Calculations on O-deficient, Ba-doped monoclinic Hf0.5Zr0.5O2 (P21/c), 3.12% of cation sites holding Ba and 1.56% of O sites empty for charge neutrality (film constrained in plane to the (001) net of the polar phase, biaxially strained by 0%, own lowest-energy orientation, alloy modeled by one Zr16Hf15BaO63 SQS) with r²SCAN+rVV10 yield an average QTAIM atomic charge of Hf of 2.71 e.
Calculations on an H atom (of a hydroxyl; nearest O at 0.967 and 2.56 Å; its O has Zn at 2.01 Å (which has 5 O), Ga at 2.16 Å (5 O), In at 2.31 Å (5 O)) at interstitial H (charge -1; as a hydroxyl; nearest metals Zn at 2.4 Å, In at 2.5 Å, In at 2.5 Å, Ga at 2.7 Å and Ga at 2.7 Å) in amorphous In-Ga-Zn oxide (In:Ga:Zn = 2:3:1) with HSE06 on r²SCAN geometries (remark: such values missed their lab check, which had only other elements; a learned potential made the glass; metals trap two of the electrons, and in HSE06 such forms are almost never as stable as charge +1) yield a ²H quadrupolar coupling constant (C_Q) of 0.293 MHz and a quadrupolar asymmetry parameter η_Q of 0.02.
With r²SCAN+rVV10, we obtain for one Cs atom on free-standing monolayer 1T-HfS2 with one S vacancy in the upper face (where it lands from above, in a periodic sheet of 47 atoms) a top filled electronic level, measured from the vacuum level on the side where the atom sits of -4.01 eV and an energy of the lowest unoccupied state referenced to the atom-side vacuum level of -3.92 eV.
With CCSD(T)//ωB97X-D3(BJ), we obtain for the isopropyl-cation channel of electron-impact ionization of gaseous Ti(iPr)Cl3, e⁻ + Ti(iPr)Cl3 → TiCl3 + (CH3)2CH⁺ + 2 e⁻ (remark: not checked against measurements; some of this molecule's thresholds have a large triples correction) a 0 K thermochemical limit for the reaction of 9.68 eV.
Calculations on the first intermediate in the aqueous cleavage of the In-O bond of In(OH)2(H2O)-OIn(OH)2(H2O) (a cluster model of In2O3) by NH2OH (by its O) (3 further explicit waters, etchant at 1 mol/L, a path on which the metal first binds the new group; at this point: with the bond whole and a new group other than water on the metal) with B3LYP-D4/C-PCM yield a new In–N bond length of 2.351 Å and a new bond–leaving group bond angle of 87 °.
With HSE06, we obtain for C_{Al} in tetragonal ordered Ga0.5Al0.5Sb (No. 115) (atomically ordered alloy) (remark: this method missed its lab check on levels) a zero-phonon line (ZPL) for hole capture at q = 0 of 0.73 eV, a lattice relaxation energy for hole capture by the 0 charge state of 0.10 eV, a luminescence band maximum for radiative capture of a hole by the defect with charge 0 of 0.62 eV and a free-to-bound emission linewidth at 300 K (hole capture in charge state 0) of 0.17 eV.
With HSE06 ΔSCF on r²SCAN+rVV10 geometries, we obtain for an O atom (bonded to 2 H, and to Hf of the surface; donating an H bond to F) of intact adsorbed H2O on fluorinated monoclinic HfO2(-111), with 18.3 F per nm² (coverage 0.76 per nm²) (remark: not checked against measurements; the surface is metastable, as it has a lower form; a bond of the surface opens) a ΔE_B(O 1s) relative to O bound to 2 H in H2O(g) of 1.03 eV.
Calculations on the hydrogen interstitial (H_i) in the vicinity of the SiO2–4H-SiC(11-20) interface (depth of 4.3 Å in amorphous SiO2 from interface 1, 1 O neighbor(s) in charge state +1, 1 Si neighbor(s) in charge state -1) with r2SCAN (remark: one site in one model; a metastable level in HSE06; its rebonding leaves an atom further out short of a bond; the H stays a proton, with its electrons on the stack's own atoms; not converged with the cell's size; the same calculation in HSE06 missed its lab check) yield a thermodynamic transition level ε(+1/0) relative to the 4H-SiC valence band maximum of 2.17 eV.
With r2SCAN, we obtain for diffusion of F along the Σ11 (113)[1-10] symmetric tilt GB in fcc Ir (remark: this method missed its lab check) an excess energy of F on a substitutional site over the most favorable F configuration there of 0.00 eV, an energy of the F–vacancy pair on the Ir lattice sites above the F ground-state configuration there of 0.60 eV and a ΔE(F_i) relative to the most stable F state there of 2.24 eV.
Calculations on Mo_{Zn} in orthorhombic ordered Mg0.5Zn0.5O (No. 26) (atomically ordered alloy) with HSE06 (remark: this charge state isn't settled) yield a d_NN(Mo–O) at q = 0 of 1.96 Å and an off-center displacement of Mo (charge state 0) of 0.36 Å.
With RPBE-D3//r²SCAN+rVV10, we obtain for MoCl5 bound to hydroxylated bixbyite-phase Y2O3(111), areal density of bridging OH 3.1/nm² (molecular adsorbate, areal density 0.52 nm⁻²) (remark: not checked against measurements; at best metastable, as a reacted form is lower in r2SCAN+rVV10; a bond of the surface opens) an adsorbate binding energy E_b (more negative = stronger binding) of -3.58 eV.
With HSE06-D3(BJ)//r²SCAN+rVV10, we obtain for the etch step (*O)3Si(OH) + HF(g) + NH3(g) → (*O)2SiF(OH) + *OH + NH3(g) (HF breaking the Si-O back bond, with NH3 as the proton's relay) on a-SiO2 slab carrying 1.4 free OH per nm² of surface (Si center with Si-O distances of 1.62, 1.63, 1.65 and 1.66 Å before reaction, 1.66 Å bond cleaved, 1.45 nm² simulation cell) (remark: r2SCAN+rVV10 missed its lab check on barriers; a higher saddle may lie on the way; one patch of a glass that a learned potential made; one site of one small amorphous model; other bonds change too; the saddle covers only a later part of the step; the saddle may be that of another motion; the surface is metastable, as it has a lower form) an overall E_a (max. rise from any state to a later one, incl. desorption) of 0.77 eV.
Calculations on Fe_{La} in hexagonal lanthanum sesquioxide (charge +3, spin 2, about C1 symmetry, nucleus: O with 1 Fe at 1.73 Å and 3 La at 2.65 to 2.79 Å, 1.73 Å from the atom with the most spin) with r²SCAN on HSE06 geometries (remark: this charge is never the stable one; a lower, rearranged state exists) yield a spin-up minus spin-down electron count in the atom's Voronoi cell of 0.179 electrons.
Calculations on the Si_{B}–O_{N} center in hexagonal boron nitride (at the measured lattice, charge -1, spin 1/2, about C1 symmetry, nucleus: O with 2 B at 1.39 to 1.40 Å, part of the defect, 2.37 Å from the atom with the most spin) with r²SCAN on HSE06 geometries (remark: this charge is never the stable one) yield an electric quadrupole interaction constant eQV_zz/h of O-17 of -5.37 MHz and a spin-up minus spin-down electron count in the atom's Voronoi cell of 0.080 electrons.
Calculations on Ir migration by the vacancy mechanism in Ti2N (P42/mnm) (on Ti's site, paired with a vacancy of Ti) with PBEsol on r²SCAN geometries (remark: the same calculation in r2SCAN missed its lab check) yield an activation energy of diffusion at a fixed vacancy concentration of 1.83 eV.
With HSE06//r²SCAN+rVV10, we obtain for partially F-substituted Ge(100)-(2×1):H (one H per dimer atom, 0.8 H nm⁻² exchanged for F) (surface area of 1.28 nm² per cell) (remark: r2SCAN+rVV10 missed its lab check on level shifts) a ΔE_vac vs. the unmodified surface (referenced to the potential deep in the slab) of 0.31 eV.